DFT results

r2SCAN meta-GGA run on Ag diffusion along the (11-21)[1-100] symmetric tilt grain boundary in hcp Ru (remark: this method missed its lab check) finished: segregation energy referenced to the solute's lowest-energy site in bulk Ru (negative values favor segregation) = -0.49 eV
GGA-PBEsol run on Ga diffusion along the coincidence interface of Ru(0001) with Ti-terminated TiN(111), matched at 16:13 surface cells, rotated by 13.9°, TiN strained by 0.3% and 0.3% (remark: the same calculation in r2SCAN missed its lab check; an idealized interface) finished: segregation energy referenced to the solute's lowest-energy site in bulk Ru (negative values favor segregation) = -0.57 eV
GGA-PBEsol run on Co diffusion along the coincidence interface of Ru(0001) with Si-terminated 3C-SiC(111), matched at 4:3 surface cells, rotated by 30°, SiC strained by 1.4% and 1.4% (remark: the same calculation in r2SCAN missed its lab check; an idealized interface) finished: segregation energy referenced to the solute's lowest-energy site in bulk Ru (negative values favor segregation) = -0.31 eV
GGA-PBEsol run on C diffusion along the coincidence interface of Ru(0001) with Ta-terminated WC-type TaN(0001), matched at 16:13 surface cells, rotated by 13.9°, TaN strained by 2.2% and 2.2% (remark: the same calculation in r2SCAN missed its lab check; an idealized interface; metastable, as the host can rebuild around the defect) finished: segregation energy referenced to the solute's lowest-energy site in bulk Ru (negative values favor segregation) = -2.26 eV